Calculated properties

hexagonal Sc2SeTe (P-6m2) was studied in HSEsol, where its electronic density of states near the Fermi level (within about 0.2 eV) equals 0.479 states/eV per atom and its ⟨vF⟩ equals 3.472 10⁵ m/s. Within r²SCAN, trigonal Al2CoCuNi (P3m1) (under +1.5% shear between [0001] and [1-100]) is found to have an electronic density of states near the Fermi level (within about 0.2 eV) of 0.541 states/eV per atom, an E(ε) − E(0) of 0.466 meV per atom and a shear stress of 0.770 GPa. Within optB86b-vdW, ScPdCuGe2 (I-4m2) (-3.6% biaxial strain in the (001) plane) is found to have an electronic density of states near the Fermi level (within about 0.2 eV) of 0.404 states/eV per atom, an E(ε) − E(0) of 20.47 meV per atom and an average in-plane stress (tensile positive) of -5.615 GPa. Within rSCAN, tetragonal AuHf2V (P4/mmm) (remark: doubtful: the average over energy may be far from the value at the Fermi level itself, and can even change the other way) is found to have an electronic density of states near the Fermi level (within about 0.2 eV) of 1.021 states/eV per atom. Within HSE12s, tetragonal Co2NbRu (P4/mmm) is found to have an electronic density of states near the Fermi level (within about 0.2 eV) of 0.498 states/eV per atom, a ⟨vF⟩ of 5.081 10⁵ m/s, a Voigt–Reuss–Hill shear modulus of 146.0 GPa, a Young's modulus (Voigt–Reuss–Hill average) of 371.6 GPa, a c11 of 417.5 GPa and a c12 of 230.1 GPa. Within r2SCAN+D3(BJ), monoclinic Se4Sn2TaTe2 (C2/m) (-1% biaxial strain parallel to (001)) is found to have an electronic density of states near the Fermi level (within about 0.2 eV) of 0.317 states/eV per atom. Within PBEsol+SOC, hexagonal diamond Sn (P6_3/mmc) (biaxially strained by -1.5% in the (0001) plane, cell otherwise fixed) is found to have an electronic density of states near the Fermi level (within about 0.2 eV) of 0.075 states/eV per atom. La2Ir (P-3m1) was studied in SCAN, where its electronic density of states near the Fermi level (within about 0.2 eV) equals 0.677 states/eV per atom and its ⟨vF⟩ equals 4.613 10⁵ m/s. rhombohedral Ag2SrZn (R3m) was studied in AM05, where its electronic density of states near the Fermi level (within about 0.2 eV) equals 0.426 states/eV per atom and its ⟨vF⟩ equals 7.674 10⁵ m/s. trigonal Cu3Sc2Zn (P-3m1) was studied in SG4, where its electronic density of states near the Fermi level (within about 0.2 eV) equals 0.615 states/eV per atom. Within HSE06, TaZr2TiN4 (Pmm2) (on the lattice of HfZr2TiN4) is found to have an electronic density of states near the Fermi level (within about 0.2 eV) of 0.318 states/eV per atom. cubic CuTi3 (Pm-3n) (constrained to the Ti3Pd lattice) was studied in BEEF-vdW (remark: doubtful: the average over energy may be far from the value at the Fermi level itself, and can even change the other way), where its electronic density of states near the Fermi level (within about 0.2 eV) equals 1.418 states/eV per atom. ScPt6Zn (P4/mmm) was studied in WC, where its electronic density of states near the Fermi level (within about 0.2 eV) equals 0.771 states/eV per atom. Within optB88-vdW, tetragonal RuSn2 (I4/mcm) (+1.6% biaxial strain parallel to (100)) is found to have an electronic density of states near the Fermi level (within about 0.2 eV) of 0.638 states/eV per atom. Within BEEF-vdW, orthorhombic C2Hf3N2Ti (Pmm2) (constrained to the Hf3ZrC2N2 lattice) is found to have an electronic density of states near the Fermi level (within about 0.2 eV) of 0.247 states/eV per atom. Within TPSS, tetragonal Hf2PdW (P4/mmm) ([110] axis strained by +4.5%, remaining dimensions unchanged) is found to have an electronic density of states near the Fermi level (within about 0.2 eV) of 0.747 states/eV per atom and a ⟨vF⟩ of 4.010 10⁵ m/s. Within vdW-DF3-opt2, Ti3Zn2In (P4/mmm) is found to have an electronic density of states near the Fermi level (within about 0.2 eV) of 1.062 states/eV per atom. Within PBEsol+SOC, tetragonal FeOPdTe (P4/nmm) ([110] axis strained by -1.5%, remaining dimensions unchanged) is found to have an electronic density of states near the Fermi level (within about 0.2 eV) of 0.788 states/eV per atom, a largest atomic spin magnetic moment of 2.774 μ_B and a maximum absolute local orbital moment of 0.075 μ_B. Within r2SCAN+D3(BJ)-ATM, TiZrSn2P2 (P4mm) is found to have an electronic density of states near the Fermi level (within about 0.2 eV) of 0.469 states/eV per atom. cubic Cu4NbRh (F-43m) (pressure: 6 GPa) was studied in HSE06, where its electronic density of states near the Fermi level (within about 0.2 eV) equals 0.149 states/eV per atom. Within PBEsol, Ba2IrNiO6 (I4/mmm) (on the lattice of Sr2IrNiO6) (remark: doubtful) is found to have an electronic density of states near the Fermi level (within about 0.2 eV) of 0.306 states/eV per atom and a largest atomic spin magnetic moment of 1.686 μ_B. rock-salt CZr was studied in r²SCAN, where its electronic density of states near the Fermi level (within about 0.2 eV) equals 0.132 states/eV per atom. tetragonal N3Ti2Y (I4/mmm) (pressure: 4.5 GPa) was studied in rMS-RPBEl, where its electronic density of states near the Fermi level (within about 0.2 eV) equals 0.391 states/eV per atom. Within PBEsol, NbPtIr4 (F-43m) is found to have an electronic density of states near the Fermi level (within about 0.2 eV) of 1.164 states/eV per atom, a Voigt–Reuss–Hill shear modulus of 117.1 GPa, a Young's modulus (Voigt–Reuss–Hill average) of 311.8 GPa, a c11 of 440.0 GPa, a c12 of 241.0 GPa and a c44 of 130.6 GPa.